Simulation summary

Within r2SCAN meta-GGA, SrIrZn3 (P4/nmm) is found to have a ħω_p (intraband, unscreened) of 3.86 eV, a smallest principal value of unscreened ħω_p of 3.43 eV, a first (lowest) plasmon energy of 12.44 eV, a solar absorptance αs (opaque) of 49 %, a VLT (10 nm film) of 23 % and a spectral width of the indefinite-permittivity range of 0.00 eV.
Within r2SCAN meta-GGA, Ag4Au4Sn (I4/mmm) is found to have a ħω_p (intraband, unscreened) of 6.83 eV, a smallest principal value of unscreened ħω_p of 6.77 eV, a LSPR quality factor −ε′/ε″ (λ = 633 nm) of 1.8, a solar absorptance αs (opaque) of 22 %, a VLT (10 nm film) of 37 % and a spectral width of the indefinite-permittivity range of 0.00 eV.
V5Co (Cmmm) was studied in r2SCAN meta-GGA, where its ħω_p (intraband, unscreened) equals 5.21 eV, its smallest principal value of unscreened ħω_p equals 4.74 eV, its first (lowest) plasmon energy equals 10.74 eV, its LSPR quality factor −ε′/ε″ (λ = 633 nm) equals 0.15, its solar absorptance αs (opaque) equals 35 % and its VLT (10 nm film) equals 17 %.
Within r2SCAN meta-GGA, Sr5Ag3 (I4/mcm) is found to have a ħω_p (intraband, unscreened) of 2.41 eV, a smallest principal value of unscreened ħω_p of 2.27 eV, a first (lowest) plasmon energy of 4.46 eV, an above-plasmon transparency window width of 0.00 eV, a LSPR quality factor −ε′/ε″ (λ = 633 nm) of 1.2 and a solar absorptance αs (opaque) of 31 %.
Within r2SCAN meta-GGA, Zr4IrCu3 (R-3m) is found to have a ħω_p (intraband, unscreened) of 3.32 eV, a smallest principal value of unscreened ħω_p of 3.08 eV, a first (lowest) plasmon energy of 13.90 eV, a LSPR quality factor −ε′/ε″ (λ = 633 nm) of 0.47, a solar absorptance αs (opaque) of 40 % and a VLT (10 nm film) of 34 %.
NbPtGa (P6_3/mmc) was studied in r2SCAN meta-GGA, where its ħω_p (intraband, unscreened) equals 5.40 eV, its smallest principal value of unscreened ħω_p equals 3.90 eV, its first (lowest) plasmon energy equals 17.87 eV, its LSPR quality factor −ε′/ε″ (λ = 633 nm) equals 0.05, its solar absorptance αs (opaque) equals 39 % and its VLT (10 nm film) equals 23 %.
Pd9InSb2 (P4/mmm) was studied in r2SCAN meta-GGA, where its ħω_p (intraband, unscreened) equals 2.89 eV, its smallest principal value of unscreened ħω_p equals 2.24 eV, its LSPR quality factor −ε′/ε″ (λ = 633 nm) equals 0.25, its solar absorptance αs (opaque) equals 36 %, its VLT (10 nm film) equals 16 % and its spectral width of the indefinite-permittivity range equals 0.00 eV.
Within r2SCAN+rVV10, RhGeTe4 (C2/m) is found to have a ħω_p (intraband, unscreened) of 3.96 eV, a smallest principal value of unscreened ħω_p of 3.31 eV, a first (lowest) plasmon energy of 18.22 eV, a LSPR quality factor −ε′/ε″ (λ = 633 nm) of 0.15, a solar absorptance αs (opaque) of 38 % and a VLT (10 nm film) of 18 %.
Within r2SCAN meta-GGA, CaIrGaAl (C2/m) is found to have a ħω_p (intraband, unscreened) of 4.58 eV, a smallest principal value of unscreened ħω_p of 2.44 eV, a first (lowest) plasmon energy of 14.78 eV, a LSPR quality factor −ε′/ε″ (λ = 633 nm) of 0.68, a solar absorptance αs (opaque) of 41 % and a VLT (10 nm film) of 42 %.
Within r2SCAN meta-GGA, MgAu8Al2 (C2/m) is found to have a ħω_p (intraband, unscreened) of 5.98 eV, a smallest principal value of unscreened ħω_p of 5.43 eV, a LSPR quality factor −ε′/ε″ (λ = 633 nm) of 0.95, a solar absorptance αs (opaque) of 25 %, a VLT (10 nm film) of 26 % and a spectral width of the indefinite-permittivity range of 0.00 eV.
Within r2SCAN meta-GGA, Sc6TeSe5 (C2/m) is found to have a ħω_p (intraband, unscreened) of 3.52 eV, a smallest principal value of unscreened ħω_p of 2.72 eV, a first (lowest) plasmon energy of 2.37 eV, an above-plasmon transparency window width of 0.00 eV, a LSPR quality factor −ε′/ε″ (λ = 633 nm) of 0.97 and a solar absorptance αs (opaque) of 45 %.
Within r2SCAN meta-GGA, ScIr2Si (Cmcm) is found to have a ħω_p (intraband, unscreened) of 3.98 eV, a smallest principal value of unscreened ħω_p of 2.81 eV, a first (lowest) plasmon energy of 20.30 eV, a solar absorptance αs (opaque) of 43 %, a VLT (10 nm film) of 24 % and a spectral width of the indefinite-permittivity range of 0.00 eV.
SrSn4 (Imma) was studied in r2SCAN meta-GGA, where its ħω_p (intraband, unscreened) equals 5.58 eV, its smallest principal value of unscreened ħω_p equals 3.62 eV, its first (lowest) plasmon energy equals 12.68 eV, its LSPR quality factor −ε′/ε″ (λ = 633 nm) equals 0.84, its solar absorptance αs (opaque) equals 24 % and its VLT (10 nm film) equals 19 %.
Within r2SCAN meta-GGA, TiTaWRu (P4mm) is found to have a ħω_p (intraband, unscreened) of 5.56 eV, a smallest principal value of unscreened ħω_p of 4.98 eV, a first (lowest) plasmon energy of 16.13 eV, a solar absorptance αs (opaque) of 39 %, a VLT (10 nm film) of 17 % and a spectral width of the indefinite-permittivity range of 0.00 eV.
Within r2SCAN meta-GGA, CrB-type ThRu is found to have a ħω_p (intraband, unscreened) of 4.27 eV, a smallest principal value of unscreened ħω_p of 2.63 eV, a first (lowest) plasmon energy of 13.24 eV, a solar absorptance αs (opaque) of 38 %, a VLT (10 nm film) of 16 % and a spectral width of the indefinite-permittivity range of 0.00 eV.
Within r2SCAN meta-GGA, Sc3Hf2NbN6 (C2/m) is found to have a ħω_p (intraband, unscreened) of 5.17 eV, a smallest principal value of unscreened ħω_p of 4.51 eV, a first (lowest) plasmon energy of 14.87 eV, a LSPR quality factor −ε′/ε″ (λ = 633 nm) of 1.9, a solar absorptance αs (opaque) of 35 % and a VLT (10 nm film) of 67 %.